{"formula": "MnFe₂Al", "sg": "No. 139", "case": "Zn-on-Al substitution (Zn_Al), 1 in 8", "xc": "r²SCAN", "remark": "doubtful: the moment doesn't fit the electron count, so bands are partly filled on this k-mesh", "total spin magnetic moment of the cell [Bohr magnetons]": 19.81, "maximum atom-resolved spin moment [Bohr magnetons]": 3.376}